Calculations on TbCo9Si2 in No. 141 with r2SCAN (remark: 4f moments left out) yield a maximum local moment m_max of 1.59 μB, a net magnetization of 1.01 T, an abs(P(EF)) of 36 % and an energy by which FM order is favored over the best competing order of 64 meV per magnetic atom. When it is measured, the saturation moment per atom is 0.167 μB.
Calculations on a (211)-oriented surface of antiperovskite Sr3SnO in No. 221 with r2SCAN yield a specific surface energy of 0.80 J m-2.